First-principles data

Q: What does r2SCAN+rVV10//rev-vdW-DF2 give for CH3C(CH)C(CH2)CH3(ads) → CH3C(C)C(CH2)CH3(ads) + H(ads) on the Ru(10-15) surface (remark: the same calculation in rev-vdW-DF2 missed its lab check)?
A: The forward activation barrier from the adsorbed reactant is 0.23 eV.

Task: estimate the r2SCAN+rVV10//rev-vdW-DF2 result for the reaction MoCp2* → Mo(cyclo[CCHCHCHCH])(Cp)* + H* on Mo(110) (remark: the same calculation in rev-vdW-DF2 missed its lab check).
Answer: forward activation barrier from the adsorbed reactant 0.86 eV